Simulation summary

[PBEsol on r2SCAN geometries] cubic niobium (Im-3m), Ru_Nb at the (112) CTB, with an in-plane translation away from the ideal structure (remark: not checked against measurements): segregation energy at the site closest to the fault plane (negative = bound) = 0.195 eV, ΔE_seg (most favorable site near the fault, negative = segregation favored) = 0.103 eV
[PBEsol on rescaled r2SCAN geometries (VASP)] cubic gallium arsenide (F-43m), substitutional Se on the As site at the (111) extrinsic stacking fault, in the q = +1 charge state (remark: not checked against measurements; uncertain by about 0.005 eV from the potential step across the fault): dopant segregation energy at the site closest to the fault plane, taken from the side of the polar fault with the lower dopant energy, negative values meaning segregation is favored = -0.004 eV, dopant segregation energy at the most favorable site near the fault, taken from the side of the polar fault with the lower dopant energy, negative values meaning segregation is favored = -0.025 eV